Simulation summary

HSE06 gives an Os_{Ga} center in InGaZnO₄ (P2/m) (Ga and Zn ordered in rows, charge +3, spin 1, about Cs symmetry, nucleus: Os with 5 O at 1.76 to 2.06 Å, part of the defect and with the most spin) (remark: transition-metal guests' couplings missed their lab check; much of the isotropic part may be the PAW potential's error; the PAW potential made test molecules' isotropic parts too large; the orbital term is left out, and may be large; the isotropic part lacks core polarization; in a test radical the isotropic part was over 25% off the all-electron value) a principal value of A(¹⁸⁹Os) with the smallest absolute value of -229 MHz, a principal ¹⁸⁹Os hyperfine coupling constant (second largest in magnitude) of -340 MHz and a largest-magnitude principal value of A(¹⁸⁹Os) of -342 MHz.